Simulation summary

the gas-phase dissociative electron attachment e⁻ + SF3Br → SF3 + Br⁻ / r2SCAN-D4//ωB97X-D3(BJ) (remark: not checked against measurements) / thermochemical threshold at 0 K -1.49 eV
gas-phase ion-pair formation e⁻ + Cu(acac)(SMe2) → Cu(acac)⁻ + Me2S⁺ + e⁻, acac: acetylacetonato / ωB97M-V//ωB97X-D3(BJ) (remark: not checked against measurements) / thermochemical threshold at 0 K 9.52 eV
gas-phase electron-impact dissociative ionization e + Cu(CO)2 → Cu(CO)⁺ + CO + 2e / ωB97M-V//ωB97X-D3(BJ) (remark: not checked against measurements) / thermochemical threshold at 0 K 7.43 eV
gas-phase electron-impact dissociative ionization e + PtOCl2 → PtCl2⁺ + O + 2e / PBE0-D3(BJ)//ωB97X-D3(BJ) (remark: not checked against measurements; a ground state's spin is unsure) / thermochemical threshold at 0 K 12.92 eV
the gas-phase dissociative ionization e⁻ + SiMeI → SiI + CH3⁺ + 2 e⁻ / ωB97M-V//ωB97X-D3(BJ) (remark: not checked against measurements) / thermochemical threshold at 0 K 12.84 eV
the gas-phase ion-pair formation e⁻ + TiCp(OMe)2 → Ti(OMe)2⁺ + Cp⁻ + e⁻ / PBE0-D3(BJ)//ωB97X-D3(BJ) (remark: not checked against measurements) / thermochemical threshold at 0 K 8.62 eV
the gas-phase dissociative electron attachment e⁻ + CoI → Co⁻ + I / r2SCAN-D4//ωB97X-D3(BJ) (remark: not checked against measurements; includes a large, rough spin-orbit shift) / thermochemical threshold at 0 K 1.89 eV
dipolar dissociation (DD) channel e⁻ + MoF5Cl → Cl⁻ + [MoF5]⁺ + e⁻ (gas phase) / B2GP-PLYP-D3(BJ)//ωB97X-D3(BJ) (remark: not checked against measurements) / thermochemical threshold at 0 K 8.62 eV